Computed values

r²SCAN predicts that titanium-zirconium-silicon glass (64 at.% Ti, 21 at.% Zr and 15 at.% Si) (remark: a learned potential made the glass) has a material density of 5.002 g/cm^3, an average atomic coordination of 11.9, a mean bond length ⟨d⟩ of 2.930 angstrom and an energy of formation of -0.172 eV atom⁻¹.

r2SCAN+rVV10 gives amorphous Sb52Si16Te32 (remark: a learned potential made the glass) a material density of 5.526 g/cm^3, an E-modulus of 28.8 GPa, an average atomic coordination of 2.93, a mean bond length ⟨d⟩ of 2.768 angstrom and an energy of formation of 0.0799 eV atom⁻¹.

r2SCAN+rVV10 gives amorphous Si55K30P15 oxide (remark: a learned potential made the glass) a material density of 2.350 g/cm^3, an E-modulus of 38.4 GPa, a cation coordination number (mean) of 4.87, a mean bond length ⟨d⟩ of 2.139 angstrom and an energy of formation of -2.75 eV atom⁻¹.

r2SCAN+rVV10 predicts that amorphous Si19.1K11.5P5.3Ge2.3O61.8 (remark: a learned potential made the glass) has a material density of 2.385 g/cm^3, an E-modulus of 34.8 GPa, a cation coordination number (mean) of 4.86, a mean bond length ⟨d⟩ of 2.146 angstrom and an energy of formation of -2.67 eV atom⁻¹.

r2SCAN+rVV10 gives amorphous Ge10Se50Te40 (remark: a learned potential made the glass) a material density of 4.948 g/cm^3, an E-modulus of 17.4 GPa, an average atomic coordination of 2.30, a mean bond length ⟨d⟩ of 2.546 angstrom and an energy of formation of 0.0160 eV atom⁻¹.

r²SCAN gives zirconium-niobium-aluminum glass (78 at.% Zr, 14 at.% Nb and 8 at.% Al) (remark: a learned potential made the glass) a material density of 6.511 g/cm^3, an average atomic coordination of 12.4, a mean bond length ⟨d⟩ of 3.157 angstrom and an energy of formation of 0.0563 eV atom⁻¹.

r2SCAN+rVV10 predicts that amorphous Zn29In13.6Sn2.7O54.8 (remark: a learned potential made the glass) has a material density of 6.268 g/cm^3, an E-modulus of 103 GPa, a cation coordination number (mean) of 4.73, a mean bond length ⟨d⟩ of 2.056 angstrom and an energy of formation of -1.64 eV atom⁻¹.

r2SCAN+rVV10 predicts that amorphous antimony-tellurium-selenium (5 at.% Sb, 68 at.% Te and 27 at.% Se) (remark: a learned potential made the glass) has a material density of 5.521 g/cm^3, an E-modulus of 18.6 GPa, an average atomic coordination of 2.22, a mean bond length ⟨d⟩ of 2.736 angstrom and an energy of formation of 0.0856 eV atom⁻¹.

r2SCAN+rVV10 gives amorphous Al20Si20O39.6N20.4 (remark: a learned potential made the glass) a material density of 2.877 g/cm^3, an E-modulus of 152 GPa, a cation coordination number (mean) of 4.21, a mean bond length ⟨d⟩ of 1.764 angstrom and an energy of formation of -2.37 eV atom⁻¹.

r2SCAN+rVV10 predicts that amorphous Si18.8La11.2B6.2O63.8 (remark: a learned potential made the glass) has a material density of 3.747 g/cm^3, an E-modulus of 61.7 GPa, a cation coordination number (mean) of 4.87, a mean bond length ⟨d⟩ of 2.017 angstrom and an energy of formation of -3.17 eV atom⁻¹.

r²SCAN predicts that amorphous molybdenum-tungsten-boron (41 at.% Mo, 19 at.% W and 40 at.% B) (remark: a learned potential made the glass) has a material density of 10.83 g/cm^3, an average atomic coordination of 11.6, a mean bond length ⟨d⟩ of 2.564 angstrom and an energy of formation of -0.0381 eV atom⁻¹.

r²SCAN gives iron-yttrium-cobalt-boron glass (76 at.% Fe, 10 at.% Y, 8 at.% Co and 6 at.% B) (remark: a learned potential made the glass) a material density of 7.088 g/cm^3, an average atomic coordination of 12.2, a mean bond length ⟨d⟩ of 2.641 angstrom and an energy of formation of 0.0926 eV atom⁻¹.

a learned potential predicts that amorphous germanium-arsenic-antimony-sulfur (7 at.% Ge, 19 at.% As, 7 at.% Sb and 67 at.% S) has a mass density ρm of 2.920 g/cm^3 and an atomic number density of 35.66 atoms/nm³.

a learned potential gives amorphous Si19.5Al14.5Ti1.8O64.3 a mass density ρm of 2.425 g/cm^3, an atomic number density of 71.21 atoms/nm³ and a mean coordination number (CN) of cations of 4.121.

r²SCAN predicts that iron-nickel-boron glass (82 at.% Fe, 8 at.% Ni and 10 at.% B) (remark: a learned potential made the glass) has a material density of 7.596 g/cm^3, an average atomic coordination of 12.5, a mean bond length ⟨d⟩ of 2.525 angstrom and an energy of formation of 0.0706 eV atom⁻¹.

r²SCAN gives cobalt-iron-nickel-phosphorus glass (44 at.% Co, 20 at.% Fe, 15 at.% Ni and 21 at.% P) (remark: a learned potential made the glass) a material density of 7.784 g/cm^3, an average atomic coordination of 11.9, a mean bond length ⟨d⟩ of 2.495 angstrom and an energy of formation of -0.151 eV atom⁻¹.

a learned potential predicts that amorphous germanium-tellurium-selenium (24 at.% Ge, 45.6 at.% Te and 30.4 at.% Se) has a mass density ρm of 4.824 g/cm^3, an atomic number density of 29.16 atoms/nm³ and an average coordination number Z of 2.544.

r2SCAN+rVV10 gives amorphous Hf20.8La15.1O64.2 (remark: a learned potential made the glass) a material density of 8.027 g/cm^3, an E-modulus of 109 GPa, a cation coordination number (mean) of 6.63, a mean bond length ⟨d⟩ of 2.285 angstrom and an energy of formation of -3.76 eV atom⁻¹.

a learned potential predicts that amorphous Al12.6La11.2Ta7.2Si5.1O63.9 has a mass density ρm of 5.225 g/cm^3, an atomic number density of 72.04 atoms/nm³ and a mean coordination number (CN) of cations of 5.544.

r2SCAN+rVV10 gives amorphous antimony-tellurium (28 at.% Sb and 72 at.% Te) (remark: a learned potential made the glass) a material density of 5.867 g/cm^3, an E-modulus of 19.8 GPa, an average atomic coordination of 2.64, a mean bond length ⟨d⟩ of 2.901 angstrom and an energy of formation of 0.0332 eV atom⁻¹.

a learned potential gives amorphous Si28.7Ta6.7O45.2N19.4 a mass density ρm of 3.629 g/cm^3, an atomic number density of 72.33 atoms/nm³ and a mean coordination number (CN) of cations of 4.183.

r2SCAN+rVV10 predicts that amorphous antimony-tellurium-selenium (5 at.% Sb, 47 at.% Te and 48 at.% Se) (remark: a learned potential made the glass) has a material density of 5.200 g/cm^3, an E-modulus of 17.5 GPa, an average atomic coordination of 2.26, a mean bond length ⟨d⟩ of 2.643 angstrom and an energy of formation of 0.0748 eV atom⁻¹.

r2SCAN+rVV10 gives amorphous silicon-antimony-tellurium-sulfur (15 at.% Si, 55 at.% Sb, 23 at.% Te and 7 at.% S) (remark: a learned potential made the glass) a material density of 5.345 g/cm^3, an E-modulus of 29.7 GPa, an average atomic coordination of 2.94, a mean bond length ⟨d⟩ of 2.739 angstrom and an energy of formation of 0.0288 eV atom⁻¹.

r2SCAN+rVV10 predicts that amorphous arsenic-tellurium-selenium-sulfur (40 at.% As, 10 at.% Te, 45 at.% Se and 5 at.% S) (remark: a learned potential made the glass) has a material density of 4.517 g/cm^3, an E-modulus of 15.7 GPa, an average atomic coordination of 2.41, a mean bond length ⟨d⟩ of 2.455 angstrom and an energy of formation of -0.0122 eV atom⁻¹.